DFT results

## (010) Ga4Se3Te3 surface [Cm, monoclinic], 6.1-Å-thick slab
r2SCAN+rVV10 results
IP: 5.7 eV